optB88-vdW//rev-vdW-DF2 run on reaction Zr(MeCp)2(CH3)* → Zr(MeCp)(CH3)* + (MeCp)* on Al-terminated D023-ZrAl3(110) (remark: the same calculation in rev-vdW-DF2 missed its lab check; the barrier may be far too high, as the path may not begin at the reactant's lowest pose; an earlier saddle may be higher) finished: forward barrier E_a,fwd, referenced to the adsorbed reactant = 0.96 eV
optB88-vdW//rev-vdW-DF2 run on reaction Ir(Me-amd)(CO)2* → Ir(CO)2* + Me-amd* on Ir(111) precovered with 11.2 Al per nm², 1.61 nm² cell, Me-amd: N,N'-dimethylacetamidinate (remark: the same calculation in rev-vdW-DF2 missed its lab check on clean surfaces' barriers; the surface itself rearranges; an adsorbed state may be short-lived; the search may have missed a lower arrangement of the layer) finished: forward barrier E_a,fwd, referenced to the adsorbed reactant = 0.11 eV
rev-vdW-DF2 run on reaction Ti(HN(CH3)2)CpN* → TiCpN* + HN(CH3)2* on N/Ti-terminated TiN(100) (remark: this method missed its lab check) finished: forward barrier E_a,fwd, referenced to the adsorbed reactant = 1.05 eV
optB88-vdW//rev-vdW-DF2 run on the reaction Ru(tmm)(CO)3* → Ru(CO)3* + tmm* on Ru(10-15) precovered with 8.9 CO per nm², 1.69 nm² cell, tmm: trimethylenemethane (remark: the same calculation in rev-vdW-DF2 missed its lab check on clean surfaces' barriers; an adsorbed state may be short-lived; the saddle has no imaginary mode on a rigid slab) finished: forward barrier E_a,fwd, referenced to the adsorbed reactant = 0.69 eV
r²SCAN+rVV10//rev-vdW-DF2 run on the reaction AlH3(N(CH3)3)* → AlH3* + N(CH3)3* on Mo(110) precovered with 2.3 (Cp) per nm², 1.75 nm² cell (remark: the same calculation in rev-vdW-DF2 missed its lab check on clean surfaces' barriers; it may split as it lands) finished: forward barrier E_a,fwd, referenced to the adsorbed reactant = 1.12 eV
rev-vdW-DF2 run on the reaction AlH2(acac)* → AlH(acac)* + H* on Al-terminated NiAl(100), acac: acetylacetonate (remark: this method missed its lab check; a bond is so stretched that an adsorbate may be little more than its pieces) finished: forward barrier E_a,fwd, referenced to the adsorbed reactant = 0.33 eV
r²SCAN+rVV10//rev-vdW-DF2 run on scission of SiH3CH3* into CH3* and SiH3* on Si-terminated WSi2 (112) in its tetragonal form, precovered with 16.9 F atoms per nm², slab cell with a surface area of 1.24 nm² (remark: the same calculation in rev-vdW-DF2 missed its lab check on clean surfaces' barriers; the surface itself rearranges; the layer rearranges into a lower form than its reference; the layer has a lower arrangement that the search missed; the barrier may be too high, as the path starts above the reactants' lowest state; counts from the reactant's rearranged layer; the top may be too high, as its layer is in a higher form than the reactant's; may include a further rebuilding of the surface; only an estimate, as no saddle converged) finished: forward barrier E_a,fwd, referenced to the adsorbed reactant = 6.04 eV
r²SCAN+rVV10//rev-vdW-DF2 run on reaction SiH4* → SiH3* + H* on Si-terminated tetragonal MoSi2(112) precovered with 2.4 (CH3)3CN per nm², slab cell with a surface area of 1.65 nm² (remark: the same calculation in rev-vdW-DF2 missed its lab check on clean surfaces' barriers) finished: forward barrier E_a,fwd, referenced to the adsorbed reactant = 1.01 eV, reverse activation barrier from the separately adsorbed products = 2.01 eV, transition-state energy relative to the gas-phase reactant = 0.75 eV
optB88-vdW//rev-vdW-DF2 run on CH3CH(CH3)OH* → CH3CH(CH3)O* + H* on Rh(111) precovered with 6.0 Cl/nm², slab cell with a surface area of 1.01 nm² (remark: the same calculation in rev-vdW-DF2 missed its lab check on clean surfaces' barriers) finished: forward barrier E_a,fwd, referenced to the adsorbed reactant = 1.20 eV, ΔE_a,app (covered − clean), with gas-phase reference states = 0.24 eV
r²SCAN+rVV10//rev-vdW-DF2 run on dissociation of adsorbed cyclo[C(CH2)CHCHCHCH] into adsorbed cyclo[C(CH2)CCHCHCH] and adsorbed H on the Si-terminated ZrSi2(021) slab (axis convention c < a < b) (remark: the same calculation in rev-vdW-DF2 missed its lab check) finished: forward barrier E_a,fwd, referenced to the adsorbed reactant = 0.87 eV, transition-state energy relative to the gas-phase reactant = -1.72 eV
RPBE//rev-vdW-DF2 run on surface reaction RhCl3(ads) → RhCl2(ads) + Cl(ads) on Al/Rh-terminated RhAl(110) initially covered with 11.9 H adatoms per nm², slab cell with a surface area of 1.01 nm² (remark: it may split as it lands) finished: forward barrier E_a,fwd, referenced to the adsorbed reactant = 0.43 eV
rev-vdW-DF2 run on adsorbed CH3C(CH)N → adsorbed CH2C(CH)N + adsorbed H on θ-CuAl2(101) with Al/Cu termination (remark: this method missed its lab check; the surface itself rearranges) finished: forward barrier E_a,fwd, referenced to the adsorbed reactant = 1.27 eV
r²SCAN+rVV10//rev-vdW-DF2 run on reaction Al(acac)I2* → AlI2* + acac* on Al/Cu-terminated η2-CuAl(001) (axes b < c < a), acac: acetylacetonate (remark: the same calculation in rev-vdW-DF2 missed its lab check) finished: forward barrier E_a,fwd, referenced to the adsorbed reactant = 0.92 eV, transition-state energy relative to the gas-phase reactant = -1.60 eV
rev-vdW-DF2 run on CH3N(CH)CH* → CH3NCH* + CH* on Al/Ru-terminated RuAl(110) (remark: this method missed its lab check) finished: forward barrier E_a,fwd, referenced to the adsorbed reactant = 0.52 eV
r²SCAN+rVV10//rev-vdW-DF2 run on reaction Ni(iPr-amd)2* → Ni(iPr-amd)* + iPr-amd* on Ni/Si-terminated NiSi(111) precovered with 2.6 Si per nm², 1.54 nm² cell, iPr-amd: N,N'-diisopropylacetamidinate (remark: the same calculation in rev-vdW-DF2 missed its lab check on clean surfaces' barriers; the surface itself rearranges; the layer rearranges into a higher form than its reference, and a lower one may exist; the path may rise further; only an estimate, as no saddle converged) finished: forward barrier E_a,fwd, referenced to the adsorbed reactant = 1.55 eV
RPBE//rev-vdW-DF2 run on SiHCl3* → SiCl3* + H* on Si-terminated PtSi(011) (b < a < c) with 6.3 Cl nm⁻² preadsorbed, slab cell with a surface area of 1.58 nm² (remark: the surface itself rearranges; the reactant is unbound in this method, so this means little) finished: forward barrier E_a,fwd, referenced to the adsorbed reactant = 2.39 eV
rev-vdW-DF2 run on bond scission in NbCl5* yielding NbCl4* + Cl* on Si-terminated NbSi2(10-12) after adsorption of an additional 13.7 Si atoms nm⁻², slab cell with a surface area of 1.53 nm² (remark: this method missed its lab check on clean surfaces' barriers; a ligand has nearly left the adsorbed molecule; the layer has a lower arrangement that the search missed; the surface itself rearranges) finished: forward barrier E_a,fwd, referenced to the adsorbed reactant = 0.11 eV
r²SCAN+rVV10//rev-vdW-DF2 run on the reaction Hf(NH2)I* → HfI* + NH2* on Hf/N-terminated HfN(100) (remark: the same calculation in rev-vdW-DF2 missed its lab check) finished: forward barrier E_a,fwd, referenced to the adsorbed reactant = 1.64 eV
r²SCAN+rVV10//rev-vdW-DF2 run on cyclo[C(O)CH2CH2CCHCH2CH2CH]_ads → cyclo[C(O)CCH2CH2CHCCH2CH2]_ads + H_ads at the platinum (111) surface (remark: the same calculation in rev-vdW-DF2 missed its lab check) finished: forward barrier E_a,fwd, referenced to the adsorbed reactant = 0.45 eV
RPBE//rev-vdW-DF2 run on reaction Al(EtCp)Cl* → Al(EtCp)* + Cl* on Al-terminated Ni2Al3(10-11) (remark: the top lies below the separated reactants or products) finished: forward barrier E_a,fwd, referenced to the adsorbed reactant = -0.13 eV
r²SCAN+rVV10//rev-vdW-DF2 run on reaction HI* → H* + I* on Ru/Si-terminated CsCl-type RuSi(110) precovered with 5.1 I per nm², slab cell with a surface area of 0.97 nm² (remark: the same calculation in rev-vdW-DF2 missed its lab check on clean surfaces' barriers) finished: forward barrier E_a,fwd, referenced to the adsorbed reactant = 0.28 eV
optB88-vdW//rev-vdW-DF2 run on elementary step SiH3N(CH3)2* ⟶ N(CH3)2* + SiH3* on Mo3Si(110) (Si termination) precovered with 3.7 PF3/nm², slab cell with a surface area of 1.35 nm² (remark: the same calculation in rev-vdW-DF2 missed its lab check on clean surfaces' barriers; the layer rearranges into a higher form than its reference, and a lower one may exist) finished: forward barrier E_a,fwd, referenced to the adsorbed reactant = 1.29 eV
RPBE//rev-vdW-DF2 run on bond scission in adsorbed CH3Br yielding CH3* + Br* on the Si/Ti-terminated (131) plane of the C54 polymorph of TiSi2 (Miller indices for a < b < c) finished: forward barrier E_a,fwd, referenced to the adsorbed reactant = 0.66 eV, transition-state energy relative to the gas-phase reactant = 0.26 eV
rev-vdW-DF2 run on reaction Co(tmeda)Cl2* → Co(CH3N(CH3)CH2CHN(CH3)CH3)Cl2* + H* on Co(0001), tmeda: tetramethylethylenediamine (remark: this method missed its lab check; a bond is so stretched that an adsorbate may be little more than its pieces; the barrier may be far too high, as the path may not begin at the reactant's lowest pose; it probably has a faster way to split; further bonds break past the saddle) finished: forward barrier E_a,fwd, referenced to the adsorbed reactant = 2.69 eV
RPBE//rev-vdW-DF2 run on surface reaction CH3N(C)CH2CHCH2_ads → CH3N(C)CH2CCH2_ads + H_ads on single-crystal Ni(111) finished: forward barrier E_a,fwd, referenced to the adsorbed reactant = 0.82 eV
rev-vdW-DF2 run on the reaction Ti(N(CH3)2)2Cl2* → Ti(N(CH3)2)Cl2* + N(CH3)2* on Al-terminated Al3Ti(110) precovered with 17.1 H per nm², 1.4 nm² cell (remark: this method missed its lab check on clean surfaces' barriers; the layer rearranges into a higher form than its reference, and a lower one may exist; the search may have missed a lower arrangement of the layer) finished: forward barrier E_a,fwd, referenced to the adsorbed reactant = 0.58 eV, transition-state energy relative to the gas-phase reactant = -0.75 eV, ΔE_a,app (covered − clean), with gas-phase reference states = 0.76 eV
optB88-vdW//rev-vdW-DF2 run on reaction Co(acac)2* → Co(acac)* + acac* on Al/Co-terminated CoAl(110), acac: acetylacetonate (remark: the same calculation in rev-vdW-DF2 missed its lab check; the program warned about an electronic state) finished: forward barrier E_a,fwd, referenced to the adsorbed reactant = 1.32 eV
RPBE//rev-vdW-DF2 run on reaction Si3H8* → SiH3SiH2* + SiH3* on Si-terminated MnP-type RhSi(011) (b < a < c) with 12.6 Si per nm² preadsorbed, slab cell with a surface area of 1.58 nm² (remark: the search may have missed a lower arrangement of the layer; the reactant is unbound in this method, so this means little) finished: forward barrier E_a,fwd, referenced to the adsorbed reactant = 0.96 eV
r²SCAN+rVV10//rev-vdW-DF2 run on surface reaction TaBr5_ad → TaBr4_ad + Br_ad on Al-terminated Al3Ta(110) in the presence of 17.2 coadsorbed H per nm², slab cell with a surface area of 1.4 nm² (remark: the same calculation in rev-vdW-DF2 missed its lab check on clean surfaces' barriers; the surface itself rearranges; the layer rearranges into a higher form than its reference, and a lower one may exist; it may split as it lands; the saddle has no imaginary mode on a rigid slab; the search may have missed a lower arrangement of the layer; may include a further rebuilding of the surface; the saddle is mainly another motion than the bond's breaking) finished: forward barrier E_a,fwd, referenced to the adsorbed reactant = 0.16 eV